First-principles data

At the GGA-PBEsol level, intermetallic Fe5Co2 (C2/m) shows a mean density of states in a window of roughly ±0.2 eV centred on E_F of 0.696 states/eV per atom, a spin polarisation in the vicinity of the Fermi level of -14.87 % and a maximum site-projected spin moment of 2.534 μ_B.